First-principles data

Formula & Space group & System & Method & Remark & Result \\
\hline
CsRbK4Br6 & C2/m & - & r²SCAN+rVV10 & doubtful: it includes the strain energy of another functional's geometry & formation energy from the elements -2.13 eV/atom \\
TiCoAl & Cmcm, orthorhombic & (001) surface, film 10.0 angstroms in thickness & r2SCAN & - & workfunction 4.13 eV \\
Sn4S3SeTe4 & P3m1, trigonal & neutral missing Sn atom (VSn) (site 1 of 4), 36-site supercell, all Δμ = 0 relative to the elemental phases & rVV10 & - & E_f 1.25 eV \\
SrAcFeO4 & I4mm & neutral H interstitial, 35-atom cell, from the pure elements & BEEF-vdW & doubtful: it includes the strain energy of another functional's geometry & E_f 0.64 eV \\